Calculations on a Cr(110)/Y2Si2O7(111) stack with r2SCAN+rVV10 (remark: the interface didn't stay intact) yield a spacing of 1.24 Å. Calculations on an Ag(001)/CaMoO4(001) stack with r2SCAN+rVV10 yield a spacing of 2.38 Å. With r2SCAN+rVV10, we obtain for a Fe(110)/baddeleyite-structured HfO2(001) stack a spacing of 1.47 Å. Calculations on a Ta(110)/AlN(10−10) stack with r2SCAN+rVV10 yield a spacing of 2.20 Å. Calculations on a Ca(001)/graphite-structured C(0001) stack with r2SCAN+rVV10 yield a spacing of 2.31 Å. With r2SCAN+rVV10, we obtain for Pt3Sn(111) on KCl(001) (rock salt structure) a spacing of 2.63 Å. With r2SCAN+rVV10, we obtain for an Ir(111)/Ta-terminated ε-TaN-structured TaN(0001) stack a spacing of 1.92 Å. With r2SCAN+rVV10, we obtain for Al3Sc(111) on TiO2(110) (rutile structure) a spacing of 1.23 Å.